DFT results

corundum (Al2O3), C interstitial defect (C_i), net spin moment: 0 μB for charge +4, 1 μB for charge +3, metastable defect configuration for charge +4
functional: r2SCAN
remark: the same atoms are lower as another defect; an unsure charge correction; such energies were too low in their lab check
classical (Franck-Condon) emission energy for radiative electron capture at charge +4: 3.87 eV
vertical hole photoionization energy of the defect in charge state +4: 3.28 eV

dried amorphous SiO2 substrate with exposed, strained silicon sites and 1.4 × 10¹⁴ free OH groups per cm², Cl atom (bonded to Al; one of 3 alike) of intact adsorbed AlCl3, areal coverage of 0.69 per square nanometer
functional: PBEsol ΔSCF on r2SCAN+rVV10 geometries
remark: not checked against measurements; one small patch, and a learned potential made the glass; the surface is metastable, as it has a lower form; at best metastable, as a reacted form is lower
ΔEB(Cl 2p3/2) relative to Al-bonded Cl in AlCl3 gas: -1.93 eV

diamond cubic Si, Nb interstitial defect (Nb_i), total magnetic moment 1 μB for q = 0 and 0 μB for q = -1
functional: HSE06
configuration-coordinate difference ΔQ between the q = 0 and q = -1 equilibrium geometries: 0.98 amu^½ Å
maximum atomic displacement between charge states 0 and -1: 0.06 angstrom

4H-CSi, Mn dopant on a Si site (Mn_Si), minimum-energy configuration at every charge state
functional: r2SCAN
remark: not checked against measurements
lowest principal elastic dipole moment at charge 0 (positive sign: defect expands the lattice): 1.3 eV
middle principal value of the elastic dipole tensor Pij at q = 0 (positive = expands the crystal): 1.3 eV
highest principal component of the elastic dipole tensor, P_max (charge state 0, positive for expansion of the host): 9.1 eV

amorphous InGaZnO4 of low density (5.53 g/cm³), O atom (bonded to 2 In, 1 Ga and 1 Zn; 3.98 Å from the defect) at interstitial H (charge -1; as a hydroxyl; nearest metals In at 2.6 Å, Ga at 2.6 Å, Ga at 3.1 Å, In at 3.3 Å and Ga at 3.4 Å)
functional: HSE06 on r2SCAN geometries
remark: such values missed their lab check; a learned potential made the glass; metals trap two of the electrons, and in HSE06 such forms are almost never as stable as charge +1
C_Q(¹⁷O): -2.21 MHz

reaction Ru(C2H5)Cp(CO)2* → Ru(cyclo[CCHCHCHCH])(C2H5)(CO)2* + H* on Ru(0001) precovered with 5.0 O per nm², periodic surface cell of 1.59 square nanometres
functional: rev-vdW-DF2
remark: this method missed its lab check on clean surfaces' barriers
activation energy from the adsorbed reactant: 0.42 eV
saddle-point energy with respect to the gaseous reactant: -1.76 eV
coverage-induced shift of the transition-state energy from its clean-surface value, both relative to the gas phase: 0.86 eV

clean TiN (100) facet, (1-ethyl-1,4-cyclohexadiene)(ethylbenzene)ruthenium adsorbed on a full inhibitor layer of trimethoxy(propyl)silane (bound by Si(nPr)(OMe)3 → SiC5H13O2* + CH3O*; 1.7 per nm²), 1.78 nm² periodic slab model
functional: r2SCAN+rVV10
remark: its electronic state is in doubt
minimum molecule–inhibitor H–H distance: 2.14 angstrom
z-position of the precursor Ru relative to the top heavy atom of the undisturbed layer: 2.9 angstrom
net Bader charge on the adsorbed molecule: 0.00 e

reaction Mo((CH3)3CN)2Cl2(g) + 2/3 BH3(g) → Mo(s) + 2 CH3C(CH2)CH3(g) + 2/3 BCl3(g) + 2 H2(g) + N2(g)
functional: rev-vdW-DF2
remark: this method missed its lab check, putting depositions too far uphill
reaction energy (electronic): 1.33 eV
reaction free energy at 200 °C with each gas at 1 bar: -1.84 eV
reaction free energy at 300 °C with each gas at 1 bar: -2.41 eV
reaction free energy at 400 °C with each gas at 1 bar: -2.97 eV